At the PBEsol level, ZrTiWSi₆ [P2] shows a min. optical phonon freq. at Γ (imag. as negative) of 115.2 cm-1, an electron-phonon coupling constant λ of 0.230 and a conduction-electron mean free path at room temperature of 14.81 nm.